Within LAK on r²SCAN geometries, an In atom (bonded to 4 O at 2.01 to 2.12 Å) in low-density amorphous InGaZnO4 (5.53 g/cm³) (pristine structure from quench run 5) (remark: such values missed their lab check, which had only other elements; a learned potential made the glass) is found to have a quadrupole coupling C_Q of ¹¹⁵In of -273 MHz.
Within r²SCAN+rVV10, the band of the bend of OH bonded to Si (mixed with the motion of the slab's own bonds; the higher in wavenumber of 2 such; one mode per cell) at the reacting site before the step O-H* + SiH3(NiPr2) → O-SiH3* + HNiPr2 on α-cristobalite SiO2(101) with 4.9 single silanols per nm² (1.6 nm² cell) (remark: such values missed their lab check in r2SCAN+rVV10) is found to have a harmonic wavenumber of 981 cm-1.